{"compound": "rock-salt HfC", "system": "under biaxial strain of +3% in the (111) plane", "method": "r2SCAN meta-GGA", "volume [Å^3/atom]": 13}
{"compound": "Hf₂PTe₂", "space_group": "C2/m", "method": "HSE06+D3(BJ)", "calculated bandgap [eV]": 0.0}
{"compound": "wurtzite MgSe", "method": "evGW0@PBEsol", "calculated direct band gap [eV]": 4.276, "lab value": "MgSe (zinc blende, F-43m): band gap = 4.05 eV (300 K)"}
{"compound": "LuIn₂Te₂S₂", "space_group": "Cm", "method": "r2SCAN+SOC", "average DOS within approximately ±0.2 eV of the Fermi level [states/eV per atom]": 0.315}